Relaxed structures from a DFT study of interstitial Ag in Zn4SeS3 (P-43m)

They can include metastable forms and reference structures, such as a clean host or a free molecule. Learned potentials proposed many of the starting structures, and made any amorphous part.

A periodic cell (AgS18Se6Zn24, charge +1), relaxed in r2SCAN with forces of up to 0.11 eV/Å left:
49
Lattice="-5.4591 -5.4591 5.4591 -5.4591 5.4591 5.4591 -5.4591 0 -10.9182" pbc="T T T"
Zn -6.868 1.369 -6.852
S -8.185 -2.683 -5.464
Se -5.45 0.003 -5.453
S -8.189 2.703 -5.46
Zn -9.504 1.366 -4.063
Zn -9.622 -3.932 -3.959
Zn -6.838 -1.381 -4.04
S -10.856 2.794 -2.796
S -10.977 -2.668 -2.671
S -5.454 -2.715 -2.725
S -8.182 -0.002 -2.72
S -2.721 -0.008 -2.732
S -5.396 2.664 -2.662
Zn -12.209 1.524 -1.514
Zn -6.833 -4.027 -1.385
Zn -9.482 -1.4 -1.386
Zn -4.053 -1.393 -1.405
Zn -6.867 1.373 -1.368
Zn -9.503 4.071 -1.372
S -8.18 -2.728 0.008
Ag -13.643 -0.012 -0.007
Se -10.874 0.017 0.008
Se -5.46 -0.023 -0.003
Se -0.042 0.018 -0.01
S -8.188 2.725 -0.005
Zn -9.485 -4.077 1.389
Zn -6.863 -1.394 1.405
Zn -1.438 -1.395 1.385
Zn -9.5 1.436 1.434
Zn -4.052 1.371 1.366
Zn -6.879 4.074 1.373
Zn -12.189 -1.493 1.533
S -5.461 -2.717 2.724
S -8.2 -0.009 2.726
S -2.733 0.003 2.721
S -5.521 2.661 2.662
S -13.638 0.018 2.762
Zn -4.193 3.947 3.947
Zn -6.877 -4.026 4.019
Zn -4.077 -1.381 4.038
Zn -9.494 -1.387 4.088
Zn -6.893 1.376 4.066
S -8.193 2.73 5.448
S -8.184 -2.738 5.465
Se -10.918 0.001 5.457
Se -5.463 0.005 5.451
Zn -6.874 -1.385 6.832
Zn -9.542 1.431 6.842
S -8.199 0.018 8.155

A periodic cell (AgS18Se6Zn24, charge +3), relaxed in r2SCAN with forces of up to 0.11 eV/Å left:
49
Lattice="-5.4591 -5.4591 5.4591 -5.4591 5.4591 5.4591 -5.4591 0 -10.9182" pbc="T T T"
Zn -6.859 1.358 -6.848
S -8.191 -2.658 -5.465
S -8.185 2.681 -5.456
Se -5.433 0.002 -5.45
Zn -9.513 1.356 -4.065
Zn -9.603 -3.868 -3.951
Zn -6.831 -1.359 -4.032
S -10.844 2.788 -2.797
S -10.99 -2.672 -2.664
S -5.455 -2.699 -2.715
S -8.195 -0.014 -2.711
S -2.689 -0.021 -2.713
S -5.369 2.635 -2.646
Zn -12.239 1.588 -1.519
Zn -6.834 -3.998 -1.387
Zn -9.514 -1.398 -1.388
Zn -4.041 -1.387 -1.395
Zn -6.873 1.378 -1.377
Zn -9.508 4.073 -1.383
S -8.195 -2.721 -0.002
Ag -13.649 -0.028 -0.002
Se -10.939 0.02 0.022
Se -5.458 -0.03 -0.006
S -8.203 2.71 -0.018
Zn -9.459 -4.085 1.397
Zn -6.875 -1.383 1.39
Zn -1.41 -1.4 1.401
Zn -4.045 1.374 1.362
Zn -6.89 4.061 1.366
Zn -9.506 1.472 1.458
Zn -12.18 -1.559 1.552
S -5.537 2.631 2.641
S -5.463 -2.697 2.709
S -13.611 -0.001 2.726
S -8.225 -0.016 2.708
S -2.719 -0.003 2.713
Zn -4.195 3.884 3.922
Zn -6.861 -3.989 4.01
Zn -4.091 -1.357 4.024
Zn -9.482 -1.395 4.094
Zn -6.905 1.375 4.065
S -8.169 -2.745 5.474
Se -10.918 -0.01 5.456
Se -5.479 -0.002 5.451
S -8.177 2.739 5.456
Zn -6.874 -1.382 6.847
Zn -9.556 1.46 6.836
S -8.224 0.014 8.19
Se -10.899 0 10.889

A periodic cell (AgS18Se6Zn24, charge -1), relaxed in r2SCAN with forces of up to 0.10 eV/Å left:
49
Lattice="-5.4591 -5.4591 5.4591 -5.4591 5.4591 5.4591 -5.4591 0 -10.9182" pbc="T T T"
Zn -6.84 1.356 -6.817
S -8.388 -2.526 -5.825
S -8.202 2.711 -5.477
Se -10.839 -5.393 -5.414
Se -5.53 -0.098 -5.386
Zn -4.089 1.332 -4.07
Zn -9.532 1.402 -4.074
Zn -9.385 -3.947 -3.989
Zn -6.97 -1.521 -3.953
Zn -12.21 4.107 -4.007
S -10.963 -2.749 -2.74
S -8.201 0.036 -2.724
S -2.621 0.088 -2.734
S -10.975 2.626 -2.709
S -5.44 2.697 -2.734
S -5.129 -2.571 -2.499
Zn -6.931 -4.013 -1.488
Zn -9.442 -1.509 -1.528
Zn -12.446 1.385 -1.409
Zn -6.849 1.406 -1.397
Zn -3.79 -1.252 -1.25
Zn -9.646 3.796 -1.219
Se -10.861 -0.114 -0.061
S -8.236 -2.763 -0.005
Se -5.43 0.04 0.008
S -8.151 2.631 0.109
Zn -6.907 -1.381 1.306
Ag -12.332 1.426 1.421
Zn -4.071 1.5 1.363
Zn -6.843 4.09 1.381
Zn -12.379 -1.455 1.458
Zn -9.51 1.391 1.518
S -5.515 -2.715 2.584
S -2.695 0.121 2.618
S -5.472 2.76 2.738
S -8.162 -0.039 2.751
S -13.815 -0.352 2.935
Zn -4.177 -1.237 3.747
Zn -9.535 -1.4 4.047
Zn -6.767 -4.005 4.072
Zn -6.867 1.418 4.062
Zn -4.08 4.074 4.08
S -8.17 -2.697 5.419
Se -10.941 0.019 5.398
Se -5.456 0.009 5.415
S -8.071 2.744 5.559
Zn -6.843 -1.39 6.831
Zn -9.523 1.388 6.806
S -8.228 -0.046 8.146

A periodic cell (AgS18Se6Zn24, charge -3), relaxed in r2SCAN:
49
Lattice="-5.4591 -5.4591 5.4591 -5.4591 5.4591 5.4591 -5.4591 0 -10.9182" pbc="T T T"
Zn -6.818 -1.348 -9.468
Zn -6.928 1.381 -6.894
S -8.231 -2.52 -5.561
Se -5.384 0.087 -5.513
S -8.22 2.727 -5.522
Se -10.833 -5.391 -5.325
Zn -6.773 -1.332 -4.098
Zn -9.512 1.474 -4.049
Zn -9.194 -3.684 -3.609
S -11.315 -2.882 -3.007
S -8.066 0.16 -2.851
S -10.993 2.652 -2.687
S -5.327 -2.517 -2.619
S -2.681 -0.018 -2.609
Zn -9.039 -1.956 -1.87
Zn -7.269 -3.705 -1.713
Zn -6.876 1.475 -1.402
Zn -12.138 1.116 -1.334
Zn -9.59 3.899 -1.321
Zn -4.049 -1.281 -1.218
Se -10.458 -0.626 -0.511
Se -5.529 0.085 0.112
S -8.207 2.676 0.09
S -7.985 -2.845 0.36
Zn -12.147 -1.444 1.199
Ag -12.116 1.178 1.187
Zn -9.62 1.16 1.206
Zn -4.081 1.484 1.436
Zn -6.864 4.121 1.38
Zn -9.463 -4.093 1.507
Zn -6.845 -1.352 1.578
S -10.891 -2.733 2.727
S -2.823 -0.002 2.708
S -5.456 -2.718 2.842
S -13.685 -0.388 2.763
S -8.239 0.057 2.784
S -5.504 2.788 2.764
Zn -9.638 -1.315 4.072
Zn -4.171 -1.278 4.094
Zn -6.948 1.492 4.084
Zn -4.13 4.122 4.12
Zn -6.818 -4.079 4.181
S -8.311 -2.699 5.381
Se -11.036 0.109 5.391
Se -5.568 0.101 5.5
S -8.209 2.778 5.571
Zn -7.04 -1.344 6.796
Zn -9.62 1.402 6.872
S -8.274 0.027 8.201

A periodic cell (AgS18Se6Zn24, charge -2, atomic moments summing to 0.6 μB), relaxed in r2SCAN:
49
Lattice="-5.4591 -5.4591 5.4591 -5.4591 5.4591 5.4591 -5.4591 0 -10.9182" pbc="T T T"
Zn -6.8 -1.341 -9.575
Zn -6.843 1.375 -7.022
S -8.242 2.607 -5.656
S -8.203 -2.648 -5.552
Se -5.422 0.064 -5.581
Se -10.82 -5.35 -5.369
Zn -6.866 -1.317 -4.155
Zn -9.564 1.473 -4.087
Zn -4.046 1.348 -4.034
Zn -8.844 -3.786 -3.46
S -5.054 -2.201 -2.917
S -10.973 -2.703 -2.822
S -8.239 0.08 -2.773
S -2.573 0.134 -2.71
S -11.081 2.63 -2.746
S -5.476 2.645 -2.705
Ag -7.27 -2.702 -1.816
Zn -9.613 -1.389 -1.455
Zn -12.509 1.368 -1.461
Zn -6.928 1.416 -1.377
Zn -3.874 -1.177 -1.308
Zn -9.639 3.778 -1.275
Se -11.062 -0.005 -0.087
Se -5.481 0.045 0.038
S -8.262 2.57 0.116
S -8.405 -2.43 0.335
Zn -12.293 -1.67 1.223
Zn -4.096 1.468 1.399
Zn -6.935 4.041 1.368
Zn -6.886 -1.268 1.535
Zn -9.808 1.272 1.62
S -13.954 -0.721 2.489
S -2.761 0.007 2.637
S -5.45 -2.668 2.708
S -5.519 2.753 2.73
S -8.23 0.068 2.867
Zn -12.03 0.478 3.029
Zn -4.059 -1.35 4.011
Zn -6.728 -4.013 4.131
Zn -9.596 -1.384 4.086
Zn -6.883 1.459 4.107
Zn -4.17 4.108 4.082
S -8.22 -2.717 5.432
Se -11.075 0.015 5.398
Se -5.483 0.011 5.442
S -8.199 2.775 5.492
Zn -6.916 -1.381 6.825
Zn -9.633 1.414 6.769
S -8.327 -0.021 8.104

A periodic cell (AgS18Se6Zn24, atomic moments summing to 0.6 μB), relaxed in r2SCAN:
49
Lattice="-5.4591 -5.4591 5.4591 -5.4591 5.4591 5.4591 -5.4591 0 -10.9182" pbc="T T T"
Zn -6.865 1.391 -6.85
S -8.335 -2.592 -5.686
S -8.197 2.716 -5.465
Se -5.486 -0.019 -5.438
Zn -9.528 -4.039 -4.055
Zn -9.532 1.404 -4.069
Zn -6.895 -1.383 -4.024
Zn -12.273 4.076 -4.029
S -10.942 -2.745 -2.744
S -8.196 0.03 -2.728
S -2.66 0.054 -2.737
S -10.956 2.67 -2.718
S -5.445 2.709 -2.727
S -5.246 -2.605 -2.572
Zn -9.435 -1.503 -1.508
Zn -6.863 -4.064 -1.378
Zn -12.395 1.374 -1.442
Zn -6.849 1.404 -1.397
Zn -3.878 -1.268 -1.276
Zn -9.616 3.881 -1.272
Se -10.85 -0.09 -0.067
S -8.2 -2.754 -0.003
Se -16.359 0.006 0
Se -5.447 0.036 0.017
S -8.163 2.674 0.06
Zn -6.878 -1.388 1.345
Zn -9.522 -4.083 1.404
Zn -12.339 -1.459 1.427
Ag -12.359 1.458 1.438
Zn -4.057 1.464 1.38
Zn -6.847 4.068 1.399
Zn -9.477 1.389 1.469
S -5.491 -2.721 2.644
S -8.166 -0.03 2.746
S -2.71 0.067 2.661
S -5.468 2.736 2.732
S -13.769 -0.218 2.862
Zn -4.166 -1.266 3.858
Zn -6.809 -4.021 4.061
Zn -9.512 -1.412 4.051
Zn -6.867 1.413 4.06
Zn -4.072 4.044 4.065
S -8.169 -2.714 5.437
Se -10.905 -0.012 5.446
Se -5.469 0.015 5.442
S -8.13 2.732 5.516
Zn -6.849 -1.395 6.837
Zn -9.513 1.394 6.846
S -8.218 -0.047 8.164

A periodic cell (AgS18Se6Zn24, charge +2, atomic moments summing to 0.8 μB), relaxed in r2SCAN:
49
Lattice="-5.4591 -5.4591 5.4591 -5.4591 5.4591 5.4591 -5.4591 0 -10.9182" pbc="T T T"
Zn -6.86 1.358 -6.855
S -8.187 -2.663 -5.462
Se -5.441 0.005 -5.453
S -8.185 2.686 -5.458
Zn -9.514 1.357 -4.064
Zn -9.609 -3.891 -3.952
Zn -6.832 -1.364 -4.032
S -10.849 2.79 -2.793
S -10.982 -2.669 -2.667
S -5.455 -2.705 -2.718
S -8.194 -0.005 -2.715
S -2.697 -0.013 -2.718
S -5.387 2.647 -2.656
Zn -12.228 1.569 -1.515
Zn -6.828 -4.012 -1.381
Zn -9.498 -1.399 -1.388
Zn -4.047 -1.387 -1.398
Zn -6.868 1.37 -1.369
Zn -9.506 4.074 -1.376
S -8.192 -2.726 0.003
Ag -13.648 -0.017 -0.004
Se -10.918 0.019 0.015
Se -5.457 -0.026 -0.001
S -8.2 2.715 -0.012
Zn -9.473 -4.085 1.397
Zn -6.871 -1.386 1.395
Zn -1.419 -1.402 1.395
Zn -4.045 1.37 1.365
Zn -6.885 4.065 1.369
Zn -12.189 -1.542 1.537
Zn -9.507 1.458 1.451
S -5.528 2.644 2.65
S -5.462 -2.703 2.714
S -13.623 0.012 2.741
S -8.217 -0.012 2.716
S -2.721 -0.004 2.713
Zn -4.189 3.905 3.928
Zn -6.864 -4.002 4.012
Zn -4.086 -1.365 4.029
Zn -9.492 -1.393 4.088
Zn -6.899 1.373 4.064
Se -5.459 -5.451 5.438
S -8.174 -2.741 5.467
Se -10.917 -0.005 5.458
Se -5.475 0.001 5.452
S -8.182 2.735 5.453
Zn -6.873 -1.385 6.839
Zn -9.553 1.449 6.836
S -8.213 0.014 8.175

A periodic cell (AgS18Se6Zn24, charge +1), relaxed in r2SCAN:
49
Lattice="-5.4591 -5.4591 5.4591 -5.4591 5.4591 5.4591 -5.4591 0 -10.9182" pbc="T T T"
Ag -6.82 -1.376 -6.872
Zn -6.856 1.459 -6.872
S -8.178 2.736 -5.479
S -8.262 -2.823 -5.413
Se -5.348 0.095 -5.367
Zn -9.416 1.296 -4.167
Zn -9.59 -4.157 -3.986
Zn -6.83 -1.423 -4.002
S -10.843 2.627 -2.833
S -10.914 -2.73 -2.741
S -8.173 -0.024 -2.738
S -2.718 -0.01 -2.723
Zn -6.849 -4.062 -1.398
Zn -9.512 -1.412 -1.406
Zn -4.062 -1.414 -1.423
Zn -12.314 1.265 -1.431
Zn -6.855 1.395 -1.417
Zn -9.432 4.045 -1.399
S -8.165 -2.715 -0.018
Se -10.897 -0.022 -0.001
Se -5.457 -0.009 -0.042
S -8.175 2.707 0
Zn -4.15 1.502 1.284
Zn -12.302 -1.409 1.389
Zn -6.839 -1.384 1.374
Zn -9.501 1.383 1.392
Zn -6.864 4.066 1.384
Zn -9.4 -3.934 1.508
S -2.827 0.06 2.624
S -5.48 -2.766 2.686
S -10.921 -2.713 2.742
S -13.624 -0.014 2.726
S -8.171 -0.009 2.701
S -10.9 2.696 2.72
S -5.478 2.738 2.715
Zn -9.511 -1.364 4.038
Zn -4.178 -1.43 4.027
Zn -6.862 1.391 4.021
Zn -4.066 4.037 4.035
Zn -6.866 -4.061 4.055
S -8.187 -2.708 5.42
Se -10.926 -0.015 5.443
Se -5.481 -0.01 5.436
S -8.214 2.688 5.417
Se -5.461 5.444 5.426
Zn -6.892 4.035 6.72
Zn -6.86 -1.42 6.839
Zn -9.53 1.375 6.83
S -8.209 -0.037 8.149

A periodic cell (AgS18Se6Zn24, charge +1), relaxed in r2SCAN with forces of up to 0.13 eV/Å left:
49
Lattice="-5.4591 -5.4591 5.4591 -5.4591 5.4591 5.4591 -5.4591 0 -10.9182" pbc="T T T"
Zn -6.87 -1.388 -9.498
Zn -6.893 1.414 -6.85
S -8.29 -2.634 -5.527
Se -5.46 0.034 -5.464
S -8.208 2.737 -5.453
Zn -9.641 -4.055 -4.068
Zn -9.538 1.416 -4.062
Zn -6.864 -1.279 -4.045
S -10.958 -2.721 -2.729
S -8.199 0.04 -2.719
S -2.715 0.032 -2.725
S -10.944 2.723 -2.724
S -5.464 2.736 -2.712
S -5.39 -2.642 -2.631
Zn -9.422 -1.504 -1.507
Zn -12.349 1.389 -1.449
Zn -6.856 1.419 -1.378
Zn -6.852 -4.06 -1.285
Zn -3.958 -1.289 -1.292
Zn -9.606 3.957 -1.302
Se -10.829 -0.094 -0.083
S -8.198 -2.726 0.027
Se -5.47 0.029 0.026
S -8.184 2.725 0.035
Zn -9.531 -4.05 1.429
Zn -12.329 -1.449 1.413
Zn -6.868 -1.38 1.405
Ag -12.318 1.407 1.387
Zn -9.466 1.39 1.43
Zn -4.07 1.446 1.402
Zn -6.86 4.07 1.429
S -5.48 -2.723 2.711
S -2.735 0.037 2.71
S -5.473 2.737 2.744
S -13.74 -0.063 2.819
S -8.184 -0.003 2.754
Zn -4.163 -1.285 3.952
Zn -6.86 -4.028 4.067
Zn -9.514 -1.401 4.064
Zn -6.871 1.423 4.069
Zn -4.07 4.056 4.057
Se -5.486 5.44 5.44
S -8.193 -2.718 5.459
Se -10.903 -0.021 5.482
Se -5.484 0.023 5.472
S -8.182 2.733 5.49
Zn -6.885 -1.383 6.851
Zn -9.527 1.411 6.867
S -8.214 -0.006 8.189

A periodic cell (AgS18Se6Zn24, charge -1), relaxed in r2SCAN with forces of up to 0.10 eV/Å left:
49
Lattice="-5.4591 -5.4591 5.4591 -5.4591 5.4591 5.4591 -5.4591 0 -10.9182" pbc="T T T"
Zn -7.031 -1.544 -9.306
S -8.172 0.201 -8.181
Zn -9.337 -1.486 -7.015
Zn -6.832 1.506 -6.858
Zn -9.561 4.043 -6.8
Se -10.833 -0.045 -5.513
Se -5.466 -0.001 -5.499
S -8.157 -2.758 -5.361
S -8.19 2.724 -5.419
Zn -9.552 -4.103 -4.088
Zn -6.86 -1.373 -4.054
Zn -9.502 1.364 -4.066
S -10.865 -2.716 -2.756
S -5.482 -2.719 -2.751
S -2.737 0.071 -2.836
S -5.451 2.701 -2.764
S -8.153 0.011 -2.716
S -10.774 2.698 -2.675
S -13.559 -0.179 -2.631
Zn -4.048 -1.309 -1.551
Zn -9.504 -1.381 -1.443
Zn -6.841 1.414 -1.393
Zn -9.453 4.064 -1.378
Zn -12.239 1.4 -1.338
S -8.187 -2.726 -0.074
Se -10.877 -0.043 0.037
Se -5.439 0.009 -0.011
S -8.182 2.703 0.023
Se -0.073 -0.068 0.072
Ag -4.842 -3.226 0.511
Zn -9.535 -4.026 1.31
Zn -12.323 -1.42 1.407
Zn -6.962 -1.34 1.368
Zn -9.538 1.416 1.404
Zn -4.051 1.486 1.377
Zn -6.872 4.045 1.413
S -13.66 -0.02 2.689
S -8.227 0.031 2.712
S -5.447 2.746 2.704
S -5.703 -2.635 2.821
Zn -9.503 -1.424 4.007
Zn -12.332 1.327 4.009
Zn -6.775 1.332 3.994
Zn -6.896 -4.127 4.101
S -8.038 2.866 5.129
S -8.19 -2.711 5.428
Se -10.986 -0.148 5.361
Zn -6.814 -1.401 6.807
Zn -8.557 2.083 7.827

A periodic cell (AgS18Se6Zn24, charge -1), relaxed in r2SCAN with forces of up to 0.15 eV/Å left:
49
Lattice="-5.4591 -5.4591 5.4591 -5.4591 5.4591 5.4591 -5.4591 0 -10.9182" pbc="T T T"
Se -5.494 0.03 -10.877
S -8.106 -0.292 -8.109
Zn -6.963 1.58 -7.052
Se -5.532 0.059 -5.568
S -8.165 -2.76 -5.426
S -8.196 2.768 -5.368
Zn -6.819 -1.381 -4.114
Zn -9.496 1.342 -4.103
Zn -4.1 1.345 -4.132
Zn -12.273 3.898 -4.063
Zn -9.459 -4.081 -4.042
Zn -12.364 -1.512 -3.904
S -8.142 0 -2.782
S -2.758 -0.036 -2.812
S -10.704 -2.697 -2.71
S -13.637 0.129 -2.692
S -10.824 2.676 -2.742
Zn -4.103 -1.456 -1.494
Zn -6.859 1.425 -1.465
Zn -6.825 -4.069 -1.417
Zn -9.386 -1.375 -1.386
Zn -12.275 1.467 -1.395
Zn -9.538 4.107 -1.423
Zn -14.967 -1.313 -1.323
Se -5.618 -0.132 -0.16
S -8.194 2.747 -0.073
S -8.166 -2.79 0.002
Se -10.895 -0.025 -0.048
Ag -3.323 0.64 0.553
Zn -9.497 1.396 1.307
Zn -6.865 4.05 1.331
Zn -6.859 -1.451 1.39
Zn -12.284 -1.391 1.401
Zn -3.309 2.428 2.353
S -5.419 -2.764 2.645
S -8.173 0.025 2.632
S -10.919 2.674 2.635
S -10.898 -2.748 2.675
S -13.603 -0.015 2.73
S -5.59 2.823 2.801
Zn -6.815 -4.103 3.912
Zn -9.521 -1.369 3.926
Zn -6.839 1.332 4.034
Zn -4.102 -1.496 4.097
S -8.041 -2.598 5.147
Se -10.876 -0.021 5.42
S -8.179 2.708 5.37
Se -5.489 -0.06 5.49
Zn -9.461 1.417 6.801

A periodic cell (AgS18Se6Zn24, charge -2, atomic moments summing to 0.6 μB), relaxed in r2SCAN with forces of up to 0.11 eV/Å left:
49
Lattice="-5.4591 -5.4591 5.4591 -5.4591 5.4591 5.4591 -5.4591 0 -10.9182" pbc="T T T"
S -7.998 -0.453 -8.064
Zn -7.271 1.716 -7.251
Se -10.781 0.078 -5.577
Se -5.582 0.118 -5.615
S -8.158 -2.787 -5.388
S -8.035 2.722 -5.217
Zn -12.168 3.883 -4.173
Zn -9.501 -4.125 -4.05
Zn -6.781 -1.359 -4.147
Zn -12.17 -1.218 -4.087
Zn -4.172 1.371 -4.15
Zn -9.407 1.342 -4.037
S -2.835 -0.022 -2.891
S -10.827 -2.68 -2.804
S -8.13 -0.067 -2.735
S -13.555 0.129 -2.747
S -10.801 2.643 -2.742
Zn -6.851 -3.988 -1.414
Zn -14.674 -1.551 -1.427
Zn -9.491 -1.415 -1.411
Zn -4.089 -1.371 -1.426
Zn -6.848 1.373 -1.425
Zn -12.273 1.472 -1.381
Zn -9.595 4.126 -1.399
Se -16.162 -0.142 -0.07
S -8.245 2.718 -0.124
S -8.224 -2.751 -0.002
Se -5.589 -0.072 -0.002
Se -10.909 -0.022 -0.01
Ag -3.077 0.37 0.55
Zn -9.505 1.411 1.325
Zn -6.986 4.079 1.262
Zn -6.879 -1.483 1.422
Zn -12.241 -1.351 1.53
Zn -3.489 2.423 2.06
S -8.199 0.014 2.639
S -10.901 2.722 2.662
S -5.691 2.867 2.679
S -5.548 -2.851 2.78
S -10.863 -2.726 2.787
S -13.62 0.022 2.79
Zn -9.533 -1.272 4.03
Zn -6.854 1.373 3.96
Zn -6.953 -4.262 4.137
Zn -4.077 -1.581 4.066
S -8.082 -2.399 5.364
Se -10.954 0.052 5.447
S -8.205 2.638 5.379
Zn -9.521 1.421 6.871

A periodic cell (AgS18Se6Zn24, atomic moments summing to 0.6 μB), relaxed in r2SCAN with forces of up to 0.13 eV/Å left:
49
Lattice="-5.4591 -5.4591 5.4591 -5.4591 5.4591 5.4591 -5.4591 0 -10.9182" pbc="T T T"
S -8.083 -0.141 -8.081
Zn -6.844 1.49 -6.873
Zn -9.535 -1.452 -6.828
Se -10.917 -5.439 -5.457
S -8.174 -2.753 -5.452
Se -10.905 0.002 -5.469
Se -5.463 0.013 -5.487
S -8.187 2.761 -5.426
Zn -9.489 -4.068 -4.057
Zn -6.845 -1.393 -4.09
Zn -9.485 1.375 -4.085
Zn -12.233 3.949 -4.06
Zn -12.282 -1.391 -4.006
S -8.175 -0.012 -2.769
S -2.738 -0.013 -2.772
S -10.836 -2.718 -2.735
S -13.636 0.058 -2.736
S -10.852 2.69 -2.728
Zn -4.154 -1.457 -1.496
Zn -6.87 1.419 -1.463
Zn -6.857 -4.058 -1.411
Zn -14.959 -1.364 -1.397
Zn -9.463 -1.392 -1.405
Zn -12.301 1.423 -1.406
Zn -9.511 4.087 -1.415
Se -5.597 -0.072 -0.11
S -8.194 -2.76 -0.011
Se -10.912 -0.018 -0.042
S -8.187 2.738 -0.049
Ag -3.142 0.401 0.383
Zn -9.502 1.384 1.319
Zn -6.868 4.069 1.333
Zn -9.53 -4.07 1.376
Zn -12.297 -1.38 1.396
Zn -6.877 -1.426 1.374
Zn -3.411 2.213 2.169
S -10.936 2.663 2.642
S -10.91 -2.726 2.698
S -5.412 -2.714 2.656
S -13.63 -0.002 2.719
S -8.185 0.012 2.666
S -5.563 2.792 2.765
Zn -6.775 -4.048 3.928
Zn -9.537 -1.357 3.977
Zn -6.864 1.353 4.038
S -8.073 -2.599 5.29
Se -10.899 0.008 5.433
S -8.183 2.727 5.4
Zn -9.478 1.414 6.811

A periodic cell (AgS18Se6Zn24, charge +1), relaxed in r2SCAN with forces of up to 0.11 eV/Å left:
49
Lattice="-5.4591 -5.4591 5.4591 -5.4591 5.4591 5.4591 -5.4591 0 -10.9182" pbc="T T T"
Zn -9.515 -1.397 -6.854
Zn -6.913 1.354 -6.856
S -8.182 -2.737 -5.471
S -8.192 2.704 -5.471
Se -5.54 -0.113 -5.344
Zn -9.533 -4.07 -4.165
Zn -9.521 1.397 -4.058
Zn -12.318 4.039 -4.053
Zn -6.961 -1.525 -3.929
S -10.991 -2.65 -2.814
S -8.18 0.018 -2.718
S -2.702 -0.028 -2.709
S -10.917 2.716 -2.73
S -5.437 2.704 -2.714
Ag -9.55 -4.077 -1.394
Zn -4.035 -1.404 -1.375
Zn -9.525 -1.302 -1.395
Zn -12.309 1.389 -1.41
Zn -6.842 1.396 -1.374
Zn -9.521 3.977 -1.379
Se -10.919 0.017 0.021
Se -5.433 0.001 0.004
S -8.169 2.716 0.017
S -8.103 -2.668 0.079
Zn -12.234 -1.515 1.327
Zn -9.489 1.396 1.414
Zn -4.048 1.402 1.408
Zn -6.84 4.043 1.422
Zn -9.489 -4.089 1.476
Zn -6.766 -1.317 1.51
S -13.562 -0.08 2.66
S -2.728 -0.025 2.718
S -5.444 2.719 2.733
S -5.438 -2.743 2.761
S -8.184 0.015 2.762
S -10.886 2.717 2.752
Zn -4.052 4.046 4.048
Zn -6.85 -4.067 4.067
Zn -9.509 -1.405 4.056
Zn -12.209 1.368 4.08
Zn -6.848 1.422 4.071
S -8.196 -2.747 5.442
Se -5.447 0.012 5.448
Se -5.472 5.418 5.449
Se -10.889 -0.033 5.492
S -8.182 2.722 5.473
Zn -6.964 -1.306 6.763
Zn -9.515 1.415 6.866
S -8.204 0.013 8.201

A periodic cell (AgS18Se6Zn24, atomic moments summing to 0.6 μB), relaxed in r2SCAN:
49
Lattice="-5.4591 -5.4591 5.4591 -5.4591 5.4591 5.4591 -5.4591 0 -10.9182" pbc="T T T"
Zn -6.861 -1.361 -9.504
S -8.135 0.086 -8.188
Zn -6.81 1.463 -6.854
Zn -9.34 -1.255 -6.733
S -8.181 2.764 -5.481
S -8.136 -2.709 -5.393
Se -5.451 0.029 -5.449
Se -10.91 0.052 -5.446
Zn -9.529 -4.046 -4.073
Zn -9.53 1.484 -4.075
Zn -6.823 -1.364 -4.019
S -10.957 -2.696 -2.813
S -8.183 0.088 -2.792
S -13.638 -0.005 -2.708
S -5.489 2.744 -2.747
S -10.932 2.765 -2.719
S -2.855 -0.2 -2.6
Zn -9.628 -1.255 -1.588
Zn -6.939 -4.07 -1.446
Zn -12.336 1.44 -1.4
Zn -6.86 1.407 -1.397
Zn -9.537 4.073 -1.383
Zn -4.167 -1.555 -1.273
S -8.331 -2.582 -0.224
Se -10.939 0.037 -0.024
Se -5.489 -0.001 0.025
S -8.201 2.728 -0.012
Zn -9.529 -4.013 1.406
Zn -12.321 -1.37 1.374
Zn -6.901 -1.361 1.435
Zn -9.537 1.415 1.382
Zn -4.074 1.404 1.402
Zn -6.886 4.016 1.421
Ag -6.901 -3.977 1.461
S -13.688 -0.024 2.704
S -8.2 0.051 2.732
S -10.958 2.686 2.737
S -5.456 2.731 2.738
S -5.245 -2.582 2.885
Zn -9.447 -1.469 3.954
Zn -6.874 -4.027 4.092
Zn -6.859 1.425 4.069
Se -5.465 -5.45 5.447
Se -10.864 -0.062 5.397
S -8.211 -2.719 5.461
S -8.169 2.705 5.522
Zn -6.888 -1.358 6.815
Zn -9.481 1.413 6.927
Zn -9.524 -1.385 9.514

A periodic cell (AgS18Se6Zn24, atomic moments summing to 0.6 μB), relaxed in r2SCAN:
49
Lattice="-5.4591 -5.4591 5.4591 -5.4591 5.4591 5.4591 -5.4591 0 -10.9182" pbc="T T T"
S -8.112 -0.1 -8.245
Zn -9.451 -1.454 -6.914
Zn -6.863 1.333 -6.851
Se -10.603 0.29 -5.673
Se -5.469 -0.062 -5.462
S -8.167 2.734 -5.453
S -8.189 -2.745 -5.444
Zn -9.513 -4.095 -4.078
Zn -6.864 -1.426 -4.048
Zn -9.42 1.451 -3.935
Zn -12.996 -2.088 -3.185
S -2.767 -0.094 -2.833
S -5.528 2.679 -2.831
S -10.816 -2.801 -2.66
S -8.159 -0.035 -2.698
S -13.687 0.097 -2.683
S -10.907 2.722 -2.723
Zn -6.865 -4.071 -1.416
Zn -9.49 -1.418 -1.366
Zn -4.072 -1.414 -1.405
Zn -12.297 1.415 -1.375
Zn -6.808 1.351 -1.389
Zn -9.51 4.052 -1.414
S -8.195 2.68 -0.062
S -8.175 -2.765 0.008
Se -10.901 -0.005 -0.009
Se -5.433 -0.027 0.038
Zn -6.892 4.043 1.276
Zn -9.538 -4.097 1.355
Zn -12.333 -1.378 1.36
Zn -6.853 -1.428 1.376
Zn -9.521 1.407 1.381
Zn -4.034 1.393 1.532
S -5.451 -2.765 2.694
S -13.645 -0.015 2.72
S -8.194 -0.018 2.685
S -10.921 2.709 2.725
S -5.525 2.788 2.651
Zn -6.843 -4.208 3.907
Zn -9.623 -1.422 3.904
Zn -6.867 1.435 3.974
Zn -4.089 4.028 4.046
S -8.453 -3.033 5.134
Ag -6.821 -1.414 5.401
Se -10.904 -0.026 5.395
S -8.184 2.695 5.411
Se -5.464 5.446 5.432
Zn -9.52 1.381 6.795
Zn -6.819 3.988 6.792
